Calculations on Ca2SiGe3O10 (P-1, #2) with GGA-PBEsol yield a cell volume per atom of 11.0 Å3/atom.
With PET-MAD-S 1.6 (machine-learned potential), we obtain for SrHfIrAl (F-43m, #216) an isotropic aggregate VP of 3.755 km s⁻¹, an isotropic aggregate VS of 1.505 km s⁻¹ and a Debye characteristic temperature from elastic data of 190.1 K.
Calculations on Hf4InSnN2 (P-6m2) with PET-OMat-S (machine-learned potential) yield a bulk modulus B0 of 144 GPa.
Calculations on SrMgS2O8 (R-3, #148) (+3% equibiaxial strain in (0001)) with MACE-MPA-0 (machine-learned potential) (remark: without LO-TO splitting) yield a highest optical phonon frequency at Γ of 1102 1/cm.
Calculations on CdZn3Se4 (P-43m, #215) with PET-MAD-S 1.6 (machine-learned potential) yield an orientation-averaged phonon thermal conductivity at room temperature of 9.265 W/(m·K) and a κl,avg (300 K, no isotope scattering) of 9.575 W/(m·K).
With HSE06+BSE, we obtain for Mg2OS (Pmmn, #59) an index of refraction at 589 nm (excitons included) of 2.285.
Calculations on ScHfS (P4/nmm, #129) with r²SCAN yield a formation energy from the elements of -1.33 eV/atom.
With GGA-PBEsol, we obtain for CaPb2WO6 (C2/m, #12) (remark: doubtful: the cell and its end members may not have kept one structure) a mixing energy relative to Ca3WO6 and Pb3WO6 in the C2/m structure of -43.07 meV per atom.
Calculations on ZrSn2S3Se3 (P3m1, #156) (+1% equibiaxial strain in (0001)) with HSE06+D3(BJ) yield a calculated bandgap of 1.19 eV.
Calculations on Rb4KH5 (R-3m, #166) (-3% biaxial strain in (0001), no Poisson relaxation) with GGA-PBEsol (remark: without LO-TO splitting) yield a highest optical phonon frequency at Γ of 785 1/cm.
With LDA, we obtain for Mg2ScZn6 (P6/mmm) a formation energy from the elements of -0.19 eV/atom.
Calculations on 3R-Ta2CS2 (R-3m, #166) with r²SCAN+D3(BJ) yield a formation energy from the elements of -1.14 eV/atom.